Compound  Symmetry  System  Method  Softest optical mode frequency at q = 0 (negative if unstable) [cm-1]
tetragonal ZrGeSb  P4/nmm, #129  +2% uniaxial strain along [001], other dimensions held  GGA-PBEsol  96.83